DFT results

compound & space group & method & result \\
\hline
Zr3C & P63/mmc & DFT-r2SCAN & ΔE$_{f}$ -0.50 eV atom⁻¹ \\
MoNbO$_{5}$Cl & Pm & optB86b-vdW & average volume per atom 15.9 Å³/atom \\
copper(I) dicyanamide (CuC$_{2}$N$_{3}$) & Cmcm & r²SCAN, of the electrons alone, at long wavelengths & birefringence 0.918; refractive index (RI) 2.097 \\
BaGaH5 & P63mc & DFT-r2SCAN & crystal density 3.63 g/cm³; E$_{coh}$ per atom 2.62 eV atom⁻¹ \\